Calculated properties

Q: What does r2SCAN meta-GGA give for CeScPt4 (space group F-43m)?
A: The maximum magnetic moment on an individual atom is 0.84 μ_B and the absolute value of the spin polarization at EF is 0.0 %.

Task: estimate the r2SCAN meta-GGA result for TiPdAl (space group P-62m).
Answer: maximum magnetic moment on an individual atom 0.57 μ_B, μ_0M_s 0.05 T, absolute value of the spin polarization at EF 38 % and E(lowest non-FM order) − E(FM) -8.8 meV per magnetic atom